PET-OMat-S (machine-learned potential) run on Fe7InN2 (space group Fm-3m) (remark: without LO-TO splitting) finished: highest zone-center phonon = 587 cm⁻¹
DFT-PBEsol run on CeZnIn (space group P63/mmc) finished: lattice constant a = 4.765 Å, lattice constant c = 6.850 Å, density = 7.898 g/cm³, mean distance to the nearest neighbour = 2.914 Å, shortest distance from Ce to its first shell of neighbours = 3.241 Å, longest distance from Ce to its first shell of neighbours = 3.425 Å
DFT-r2SCAN run on PbHg3Te4 (space group P-43m) finished: formation energy = -0.17 eV per atom
PET-OMat-S (machine-learned potential) run on LiNbCoAl (space group F-43m) finished: volume = 13.3 Å³ per atom